First-principles data

Formula	Space group	Theory	Volume per atom [Å³/atom]
orthorhombic Ba3SrSeTe3	Amm2	GGA-PBEsol	38.8
CuC4N3	Ima2	rev-vdW-DF2	14.0
InAl4As4Sb	R3m	GGA-PBEsol	25.1
monoclinic BaScAuTe3	P2_1/m	PET-OMAD-S (machine-learned potential)	29.7